{"compound": "O-covered Mo(110) (0.50 ML, threefold sites, 2×1)", "system": "surface Mo atom (bonded to O and 10 Mo, and to C and In of the adsorbate; 1.1 Å below the adsorbate-free surface's top heavy atom) beside reacted InMe3 (split into CH3In (on Mo) and 2 × CH3 (on Mo)), at a coverage of 0.89/nm²", "method": "r2SCAN ΔSCF on r2SCAN+rVV10 geometries", "remark": "its lab check passed, but had no case like this; other products may be lower", "Fermi-referenced Mo 3d5/2 XPS binding energy calibrated to a single measured peak [eV]": 228.08, "ΔEB(Mo 3d5/2) relative to the substrate line [eV]": 0.19, "initial-state contribution to the Mo 3d5/2 core-level shift relative to the substrate peak [eV]": 0.27, "final-state contribution to the Mo 3d5/2 core-level shift relative to the substrate peak [eV]": -0.08}